r2SCAN run on CaPO3 (space group P21/c) finished: hydrostatic bulk modulus = 29.7 GPa